DFT results

When Sc8C5 (C2/m) is calculated with r2SCAN+rVV10, the formation energy is -0.56 eV per atom.
When SrSn(PO4)2 (C2/c) is calculated with HSE06, the formation energy is -2.47 eV per atom.
We ran r²SCAN on Nb2CoGa3 (P6_3/mmc) and found that its formation energy is -0.39 eV per atom.
When pyrochlore Y2Hf2O7 is calculated with r2SCAN+rVV10, the formation energy is -3.89 eV per atom.
When UCo5 (R-3m) is calculated with r²SCAN, the formation energy is -0.02 eV per atom.
We ran r2SCAN+rVV10 on Y5In2O2 (Imma) and found that its formation energy is -1.71 eV per atom.
When Sr2Pt2Si (C2/c) is calculated with r2SCAN+rVV10, the formation energy is -0.94 eV per atom.
We ran r2SCAN+U+rVV10 on EuMoO4 (I4_1/a) and found that its formation energy is -2.68 eV per atom.
We ran r²SCAN on Y3P2Te (P-3m1) and found that its formation energy is -1.85 eV per atom.
We ran r²SCAN on Ba3H2As4O14 (C2/c) and found that its formation energy is -1.98 eV per atom.
When wurtzite-stannite Ag2HgSnSe4 is calculated with PBEsol, the formation energy is -0.20 eV per atom.
When HfIrCu (Cmcm) is calculated with r²SCAN, the formation energy is -0.69 eV per atom.